Simulation summary

Within r²SCAN+rVV10, the reaction Mo(CO)6 → MoC6O6(NH2)* (in which the surface's Si-N bond parts, with what it took from the surface in brackets) at a full inhibitor layer of methanesulfonic acid (bound by MeSO3H + NH2* → CH3SO3* + NH3; 3.4 per nm²), less one molecule per cell, on a-Si₃N₄ with an areal density of 4.3 per nm² for NH₂ and 4.3 per nm² for NH (supercell area of 1.16 nm²) (remark: one patch of a glass that a learned potential made; the slab has a lower form) is found to have a reacting O-Si distance at the transition state of 2.03 Å, a reacting C-N distance at the transition state of 1.45 Å and a reacting Si-N distance at the transition state of 1.99 Å.
C2H2 adsorbed on Ru(0001) was studied in detailed balance with unit sticking on RPBE//rev-vdW-DF2 (remark: the same calculation in rev-vdW-DF2 missed its lab check on binding energies), where its log10 of the desorption rate constant in s⁻¹ (200 °C) equals -8.7, its log10 of the desorption rate constant in s⁻¹ (300 °C) equals -4.2 and its log10 of the desorption rate constant in s⁻¹ (400 °C) equals -1.1.
The reaction O-H* + Ru(EtCp)2 → O-Ru(EtCp)* + EtCpH (Ru(EtCp)2 = bis(ethylcyclopentadienyl)ruthenium) at a full inhibitor layer of (dimethylamino)trimethylsilane (bound by SiMe3(NMe2) + H* → SiC3H9* + C2H7N; 3.4 per nm²) on amorphous InGaZnO4 with 6.9 OH per nm² (1.16 nm² cell) was studied in HSE06-D3(BJ)//r²SCAN+rVV10 (remark: not checked against measurements; crowded by its periodic images; from a constrained structure, not a true saddle; one patch of a glass that a learned potential made; the slab has a lower form), where its activation barrier (from the adsorbed state) equals 5.42 eV.
Within HISS, a Bi-for-Hf substitution (BiHf) in monoclinic hafnium dioxide (total magnetic moment 1 μB for q = 0 and 0 μB for q = -1) (remark: one charge is never the lowest (negative U); the host also self-traps holes; such barriers missed their lab check, and real ones can be far lower) is found to have a classical capture barrier from the configuration-coordinate curves (hole capture at charge -1) of 0.65 eV and a Marcus capture barrier (hole capture at charge -1) of 0.46 eV.
The reaction SiH2Cl2(g) → SiH2Cl* + Cl* (dissociative adsorption) at the two atoms of one dimer (bare Si and bare Si) on H-precovered Si(001)-(2×1), reaction site excepted, with one P atom as the nearest non-bonded top-layer neighbour of like type (bare P (no H), cell area 2.36 nm²) was studied in transition-state theory on r²SCAN+rVV10 (remark: this method missed its lab check on barriers), where its log10 of the rate constant of crossing the barrier in s⁻¹ (from the adsorbed state, 800 °C) equals 11.6 and its log10 of the rate constant of crossing the barrier in s⁻¹ (from the adsorbed state, 1000 °C) equals 11.6.
A Na-for-Al substitution (NaAl) in α-aluminium oxide (R3̄c, No. 167) (defects of charge -2 at 1×10²⁰ cm⁻³, no scattering by free electrons or holes, mean over crystal directions) was studied in r²SCAN + T-matrix and Boltzmann transport (remark: this method missed its lab check on dopants that give free carriers; the defect's scattering is probably a little low), where its reduction of the lattice thermal conductivity at 300 K equals 14 % and its added thermal resistivity at 300 K equals 4.1 m K/kW.
Within ωB97M-V/C-PCM//B3LYP-D4, ethylenediamine-promoted hydrolytic cleavage of the Si–N bond of Si(OH)₃-N(SiH₃)₂ (a cluster representing silicon nitride) in water (associative pathway, 3 additional explicit waters, etchant concentration 1 mol/L) (remark: this method missed its lab check) is found to have a Gibbs energy of the reactant complex relative to the separated reactants (25 °C) of 7.6 kJ/mol, a Gibbs energy of the first transition state relative to the separated reactants (Si-O forms and H transfer, 25 °C) of 53.4 kJ/mol, a Gibbs energy of the first intermediate relative to the separated reactants (adduct, 25 °C) of 30.8 kJ/mol, a Gibbs energy of the second transition state relative to the separated reactants (H transfer, 25 °C) of 60.4 kJ/mol, a Gibbs energy of the second intermediate relative to the separated reactants (adduct, 25 °C) of 48.0 kJ/mol and a Gibbs energy of the product complex relative to the separated reactants (25 °C) of -19.8 kJ/mol.
Within HSE06+rVV10 on r²SCAN+rVV10 geometries, a single Rh adatom on free-standing monolayer h-BN with one B monovacancy under 4% biaxial tensile strain (adatom binding site, substrate supercell of 71 atoms) is found to have a highest filled level relative to the vacuum (on the atom's side) of -6.08 eV and a lowest empty level relative to the vacuum (on the atom's side) of -2.79 eV.